Calculated properties

HSE run on germanium (Ge), Ga_{Ge}–V_{Ge} center, at the measured lattice, charge 0, spin 1/2, about Cs symmetry, nucleus: Ge with 3 Ge at 2.47 to 2.48 Å, with the most spin (remark: sensitive to the k-mesh; rough, as it's sensitive to the k-mesh; the isotropic part lacks core polarization) finished: principal HFCC A(⁷³Ge), smallest in magnitude = -178 MHz, ⁷³Ge principal hyperfine coupling constant of intermediate magnitude = -178 MHz, principal ⁷³Ge HFCC of greatest magnitude = -230 MHz